Relaxed structures from a DFT study of the ligand transfer F* + GaCl3 → Cl* + GaFCl2, which hands Cl to a top Zn atom (originally bonded to 4 F and 1 O) on fluorinated wurtzite ZnO(10-10), with 11.9 F per nm²

They can include metastable forms and reference structures, such as a clean host or a free molecule. Learned potentials proposed many of the starting structures, and made any amorphous part.

A slab (Cl3F32GaO48Zn64), relaxed in r2SCAN+rVV10 with the first 72 atoms held:
148
Lattice="12.232 0 0 -5.4269 10.9622 0 0 0 30" pbc="T T F"
F 7.604 2.604 6
F 3.189 5.344 6
F -1.225 8.085 6
F 6.592 10.825 6
F 5.708 0.108 6.566
F 1.293 2.848 6.566
F 9.11 5.589 6.566
F 4.696 8.329 6.566
Zn 0.763 1.065 7.164
Zn 8.58 3.806 7.164
Zn 4.166 6.546 7.164
Zn -0.249 9.287 7.164
Zn 6.806 1.475 7.353
Zn 2.391 4.216 7.353
Zn -2.023 6.957 7.353
Zn 5.794 9.697 7.353
O 2.419 0.333 7.753
O 10.237 3.073 7.753
O 5.822 5.814 7.753
O 1.407 8.554 7.753
F 8.484 0.379 7.923
F 4.069 3.119 7.923
F -0.345 5.86 7.923
F 7.472 8.6 7.923
O 11.643 0.29 8.563
Zn 10.093 1.431 8.645
O 7.228 3.031 8.563
Zn 5.678 4.171 8.645
O 2.813 5.771 8.563
Zn 1.264 6.912 8.645
O -1.601 8.512 8.563
Zn -3.151 9.652 8.645
Zn 3.641 1.34 8.679
Zn -0.774 4.081 8.679
Zn 7.043 6.822 8.679
Zn 2.629 9.562 8.679
F 5.519 0.695 8.988
F 1.105 3.436 8.988
F 8.922 6.176 8.988
F 4.507 8.917 8.988
Zn 12.2 0.006 10.413
Zn 7.785 2.747 10.413
Zn 3.371 5.487 10.413
Zn -1.044 8.228 10.413
O 9.46 1.704 10.505
O 5.045 4.444 10.505
O 0.63 7.185 10.505
O -3.784 9.925 10.505
O 3.331 1.725 10.573
O -1.083 4.466 10.573
O 6.734 7.206 10.573
O 2.319 9.947 10.573
Zn 6.114 0.017 10.766
Zn 1.699 2.757 10.766
Zn -2.716 5.498 10.766
Zn 5.102 8.238 10.766
Zn 9.171 0.023 11.44
Zn 10.832 2.724 11.447
Zn 4.756 2.763 11.44
Zn 0.342 5.504 11.44
Zn 6.417 5.465 11.447
Zn -4.073 8.244 11.44
Zn 2.002 8.205 11.447
Zn -2.412 10.946 11.447
O 0.27 1.677 11.48
O 6.446 1.766 11.519
O 8.087 4.417 11.48
O 2.031 4.507 11.519
O -2.384 7.247 11.519
O 3.673 7.158 11.48
O -0.742 9.898 11.48
O 5.433 9.988 11.519
O 2.481 0.295 13.346
O 8.677 0.379 13.319
O 10.28 3.013 13.321
O 4.246 3.146 13.302
Zn 8.626 4.084 13.345
O -0.204 5.83 13.29
O 5.895 5.784 13.343
Zn 4.198 6.785 13.331
O 7.663 8.636 13.318
Zn 0.804 1.333 13.353
Zn 7.005 1.408 13.365
Zn 2.566 4.161 13.38
Zn -1.845 6.91 13.388
O 1.464 8.489 13.357
Zn -0.222 9.537 13.351
Zn 5.987 9.661 13.38
Zn 3.92 1.382 14.018
Zn 2.908 9.577 14.04
Zn -0.517 4.099 14.056
Zn 7.317 6.888 14.057
O 5.557 0.35 14.172
O 1.144 3.093 14.228
O 8.945 5.833 14.214
O 4.547 8.54 14.169
O 7.257 3.084 14.318
O 11.683 0.361 14.353
Zn 9.999 1.374 14.423
Zn 5.575 4.122 14.413
O 2.857 5.821 14.369
Zn 1.138 6.803 14.413
O -1.564 8.564 14.353
Zn -3.232 9.596 14.476
F 3.366 2.046 15.819
F -1.393 4.318 15.825
F 2.315 10.361 15.782
F 6.77 7.532 15.867
Zn 4.891 8.168 16.04
Zn 1.504 2.691 16.11
Zn 9.2 5.515 16.12
O 0.335 6.797 16.14
Zn 0.417 10.931 16.06
Zn 0.068 0.051 16.244
Zn 7.822 2.888 16.175
Zn 3.484 5.565 16.216
Zn -0.885 8.223 16.237
O 9.424 1.773 16.316
O 5.044 4.406 16.266
O -3.789 9.918 16.321
F 5.034 10.083 16.523
F 6.296 1.732 16.886
F -2.599 7.248 16.882
O 0.208 1.757 17.032
F 1.982 4.428 16.981
O -0.75 9.911 17.009
O 8.044 4.478 17.121
O 3.843 7.156 17.166
Zn 8.95 0.186 17.311
Zn -1.37 2.77 17.262
Zn 4.618 2.85 17.463
Zn 0.411 5.665 17.627
Zn 8.029 8.375 17.622
Zn -2.38 10.638 17.647
Zn 6.366 5.215 17.675
F 3.524 1.476 18.245
F -0.774 4.314 18.291
F 6.945 6.931 18.345
F 2.501 9.868 18.274
Zn 2.891 7.989 18.549
F 6.578 9.687 18.464
F 5.393 3.979 18.83
F -3.023 9.294 18.87
Cl 9.996 0.92 19.408
Cl 1.245 6.776 19.45
F 4.349 8.646 19.812
Ga 5.594 9.954 19.952
Cl 6.61 9.992 21.779

A slab (Cl3F32GaO48Zn64), relaxed in r2SCAN+rVV10 with the first 72 atoms held:
148
Lattice="12.232 0 0 -5.4269 10.9622 0 0 0 30" pbc="T T F"
F 7.604 2.604 6
F 3.189 5.344 6
F -1.225 8.085 6
F 6.592 10.825 6
F 5.708 0.108 6.566
F 1.293 2.848 6.566
F 9.11 5.589 6.566
F 4.696 8.329 6.566
Zn 0.763 1.065 7.164
Zn 8.58 3.806 7.164
Zn 4.166 6.546 7.164
Zn -0.249 9.287 7.164
Zn 6.806 1.475 7.353
Zn 2.391 4.216 7.353
Zn -2.023 6.957 7.353
Zn 5.794 9.697 7.353
O 2.419 0.333 7.753
O 10.237 3.073 7.753
O 5.822 5.814 7.753
O 1.407 8.554 7.753
F 8.484 0.379 7.923
F 4.069 3.119 7.923
F -0.345 5.86 7.923
F 7.472 8.6 7.923
O 11.643 0.29 8.563
Zn 10.093 1.431 8.645
O 7.228 3.031 8.563
Zn 5.678 4.171 8.645
O 2.813 5.771 8.563
Zn 1.264 6.912 8.645
O -1.601 8.512 8.563
Zn -3.151 9.652 8.645
Zn 3.641 1.34 8.679
Zn -0.774 4.081 8.679
Zn 7.043 6.822 8.679
Zn 2.629 9.562 8.679
F 5.519 0.695 8.988
F 1.105 3.436 8.988
F 8.922 6.176 8.988
F 4.507 8.917 8.988
Zn 12.2 0.006 10.413
Zn 7.785 2.747 10.413
Zn 3.371 5.487 10.413
Zn -1.044 8.228 10.413
O 9.46 1.704 10.505
O 5.045 4.444 10.505
O 0.63 7.185 10.505
O -3.784 9.925 10.505
O 3.331 1.725 10.573
O -1.083 4.466 10.573
O 6.734 7.206 10.573
O 2.319 9.947 10.573
Zn 6.114 0.017 10.766
Zn 1.699 2.757 10.766
Zn -2.716 5.498 10.766
Zn 5.102 8.238 10.766
Zn 9.171 0.023 11.44
Zn 10.832 2.724 11.447
Zn 4.756 2.763 11.44
Zn 0.342 5.504 11.44
Zn 6.417 5.465 11.447
Zn -4.073 8.244 11.44
Zn 2.002 8.205 11.447
Zn -2.412 10.946 11.447
O 0.27 1.677 11.48
O 6.446 1.766 11.519
O 8.087 4.417 11.48
O 2.031 4.507 11.519
O -2.384 7.247 11.519
O 3.673 7.158 11.48
O -0.742 9.898 11.48
O 5.433 9.988 11.519
O 2.437 0.285 13.313
O 8.691 0.369 13.311
O 10.301 3.028 13.322
O 4.217 3.129 13.285
O -0.192 5.833 13.297
O 5.88 5.763 13.348
Zn 4.216 6.824 13.346
O 7.627 8.627 13.305
Zn -0.22 9.549 13.35
Zn 0.78 1.349 13.35
Zn 7.006 1.388 13.372
Zn 8.638 4.087 13.352
Zn 2.573 4.19 13.373
Zn -1.836 6.91 13.387
O 1.473 8.506 13.365
Zn 5.953 9.655 13.399
Zn 3.871 1.379 13.999
Zn 7.312 6.869 14.041
Zn -0.519 4.117 14.095
Zn 2.893 9.591 14.089
O 5.518 0.367 14.159
O 1.153 3.111 14.219
O 8.955 5.842 14.205
O 11.642 0.377 14.342
O 7.328 3.039 14.343
O 4.53 8.551 14.294
Zn 9.964 1.417 14.428
Zn 5.629 4.037 14.364
O 2.856 5.86 14.371
Zn 1.131 6.827 14.418
O -1.553 8.565 14.353
Zn -3.234 9.583 14.414
F 2.248 10.632 15.701
F 3.243 1.68 15.849
F -1.461 4.325 15.846
F 6.84 7.513 15.853
Zn 5.748 0.059 16.07
Zn 1.575 2.714 16.084
O 4.941 4.118 16.14
Zn 3.567 5.433 16.12
Zn 9.131 5.552 16.132
Zn 0.161 0.132 16.163
O 0.339 6.825 16.151
Zn 4.917 8.14 16.16
Zn -0.87 8.264 16.244
Zn 7.816 2.9 16.269
O -3.757 9.929 16.257
O 9.443 1.751 16.365
F 5.415 9.99 16.808
F 1.987 4.453 16.938
F -2.554 7.256 16.927
F 6.318 1.733 16.971
O 0.273 1.797 17.017
O 7.811 4.617 17.022
O -0.772 9.939 17.054
Zn 3.63 10.956 17.147
F 3.178 8.931 17.188
Zn -1.338 2.735 17.279
O 4.5 6.647 17.303
Zn -4.144 8.446 17.525
Zn 4.694 2.863 17.574
Zn 6.196 5.491 17.633
Zn 0.403 5.642 17.589
Zn -2.398 10.765 17.6
F 3.58 1.537 18.338
F -0.77 4.308 18.292
F 7.041 7.158 18.41
Zn 3.32 7.492 18.548
F 7.969 0.027 18.8
F 5.352 4.168 18.827
F -3.364 9.641 18.846
Cl 1.493 6.58 19.404
Cl 10.782 0.748 19.466
F 3.955 8.833 19.867
Ga 3.643 10.61 20.23
Cl 2.806 10.888 22.123

A slab (ClF31O48Zn64), relaxed in r2SCAN+rVV10 with the first 72 atoms held:
144
Lattice="12.232 0 0 -5.4269 10.9622 0 0 0 30" pbc="T T F"
F 7.604 2.604 6
F 3.189 5.344 6
F -1.225 8.085 6
F 6.592 10.825 6
F 5.708 0.108 6.566
F 1.293 2.848 6.566
F 9.11 5.589 6.566
F 4.696 8.329 6.566
Zn 0.763 1.065 7.164
Zn 8.58 3.806 7.164
Zn 4.166 6.546 7.164
Zn -0.249 9.287 7.164
Zn 6.806 1.475 7.353
Zn 2.391 4.216 7.353
Zn -2.023 6.957 7.353
Zn 5.794 9.697 7.353
O 2.419 0.333 7.753
O 10.237 3.073 7.753
O 5.822 5.814 7.753
O 1.407 8.554 7.753
F 8.484 0.379 7.923
F 4.069 3.119 7.923
F -0.345 5.86 7.923
F 7.472 8.6 7.923
O 11.643 0.29 8.563
Zn 10.093 1.431 8.645
O 7.228 3.031 8.563
Zn 5.678 4.171 8.645
O 2.813 5.771 8.563
Zn 1.264 6.912 8.645
O -1.601 8.512 8.563
Zn -3.151 9.652 8.645
Zn 3.641 1.34 8.679
Zn -0.774 4.081 8.679
Zn 7.043 6.822 8.679
Zn 2.629 9.562 8.679
F 5.519 0.695 8.988
F 1.105 3.436 8.988
F 8.922 6.176 8.988
F 4.507 8.917 8.988
Zn 12.2 0.006 10.413
Zn 7.785 2.747 10.413
Zn 3.371 5.487 10.413
Zn -1.044 8.228 10.413
O 9.46 1.704 10.505
O 5.045 4.444 10.505
O 0.63 7.185 10.505
O -3.784 9.925 10.505
O 3.331 1.725 10.573
O -1.083 4.466 10.573
O 6.734 7.206 10.573
O 2.319 9.947 10.573
Zn 6.114 0.017 10.766
Zn 1.699 2.757 10.766
Zn -2.716 5.498 10.766
Zn 5.102 8.238 10.766
Zn 9.171 0.023 11.44
Zn 10.832 2.724 11.447
Zn 4.756 2.763 11.44
Zn 0.342 5.504 11.44
Zn 6.417 5.465 11.447
Zn -4.073 8.244 11.44
Zn 2.002 8.205 11.447
Zn -2.412 10.946 11.447
O 0.27 1.677 11.48
O 6.446 1.766 11.519
O 8.087 4.417 11.48
O 2.031 4.507 11.519
O -2.384 7.247 11.519
O 3.673 7.158 11.48
O -0.742 9.898 11.48
O 5.433 9.988 11.519
O 2.473 0.305 13.319
Zn 0.799 1.343 13.349
O 4.23 3.174 13.291
Zn 8.618 4.07 13.343
O 5.892 5.756 13.322
O -0.178 5.861 13.327
Zn 4.199 6.776 13.337
O 1.506 8.517 13.35
O 7.687 8.63 13.318
Zn -0.173 9.543 13.337
O 8.657 0.348 13.355
Zn 7.001 1.391 13.367
O 10.274 2.99 13.354
Zn 2.542 4.174 13.38
Zn -1.842 6.919 13.379
Zn 5.992 9.645 13.379
Zn 3.865 1.429 13.986
Zn -0.522 4.102 14.027
Zn 7.287 6.885 14.024
Zn 3.003 9.526 14.133
O 5.492 0.387 14.151
O 1.13 3.095 14.223
O 8.945 5.836 14.186
O 4.637 8.466 14.166
O 11.723 0.348 14.344
O 7.221 3.09 14.301
O 2.836 5.817 14.348
Zn 5.541 4.141 14.414
Zn 1.166 6.864 14.432
O -1.528 8.571 14.354
Zn -3.218 9.616 14.435
Zn 10.012 1.31 14.457
F 3.345 2.092 15.812
F -1.296 4.521 15.833
F 1.957 10.062 15.811
F 6.767 7.311 15.873
F 4.475 10.314 15.898
Zn 5.593 0.014 16.016
Zn 1.469 2.703 16.118
Zn 9.139 5.572 16.089
Zn 7.735 2.956 16.155
Zn 3.518 5.65 16.195
Zn -0.97 8.286 16.237
Zn 5 8.336 16.17
Zn 0.057 0.016 16.251
O 5.035 4.449 16.288
O 0.58 7.117 16.287
O -3.697 9.976 16.265
O 9.325 1.833 16.375
F 6.261 1.72 16.858
F 1.901 4.497 16.916
F -2.598 7.279 16.896
O 3.584 7.372 16.92
O 0.1 1.78 16.958
Zn 8.657 0.207 17.107
O 8.079 4.493 17.14
Zn 10.797 2.859 17.171
O -0.742 9.904 17.176
F 6.161 9.434 17.412
Zn 4.593 2.888 17.469
Zn 0.332 5.678 17.596
Zn 1.979 8.133 17.566
Zn 7.916 8.423 17.571
Zn 6.402 5.232 17.703
Zn -2.419 10.655 17.694
F 3.488 1.523 18.241
F -0.823 4.322 18.28
F 2.552 9.927 18.291
F 6.976 6.92 18.391
F 5.459 3.949 18.828
F -3.368 9.483 18.888
Cl 1.011 7.006 19.315
